First-principles data

Calculations on an ordered monolayer of the amine C4H11N (R-NH2 → RNH2*, R = butyl) on clean wz-ZnO(10-10) surface (4.47 molecules per nm², 3 per cell) with optB88-vdW on rev-vdW-DF2 geometries (remark: this kind of calculation missed its lab check; such changes were mostly too negative) yield a WF shift vs. uncoated substrate (flat-band vacuum-level step) of -2.60 eV.
Calculations on an ordered monolayer of the phosphonic acid C10H6F17O3P (R-PO(OH)2 → RPO3H* + ½ H2, R = 1H,1H,2H,2H-perfluorodecyl) on unmodified titanium (0001) (2.69 molecules per nm², 1 per cell) with r2SCAN+rVV10 on rev-vdW-DF2 geometries (remark: this kind of calculation missed its lab check; r2SCAN+rVV10's magnetism here may be an artefact; such changes were mostly too negative; a packing that reacted further is lower, so the layer may not last; without spin, though the layer may be magnetic) yield a WF shift vs. uncoated substrate of -1.11 eV.
Calculations on an ordered monolayer of the phosphonic acid C8H19O3P (R-PO(OH)2 → RPO3* + H2, R = octyl) on unmodified rhodium (111) (4.6 molecules per nm², 2 per cell) with rev-vdW-DF2 (remark: this kind of calculation missed its lab check; such changes were mostly too negative) yield a WF shift vs. uncoated substrate of -1.17 eV.
With optB88-vdW on rev-vdW-DF2 geometries, we obtain for an ordered monolayer of the phosphonic acid C8H19O3P (R-PO(OH)2 → RPO3* + H2, R = octyl) on unmodified silver (111) (4.63 molecules per nm², 1 per cell) (remark: this kind of calculation missed its lab check; such changes were mostly too negative; noisy by about 0.05 eV) a WF shift vs. uncoated substrate of 0.48 eV.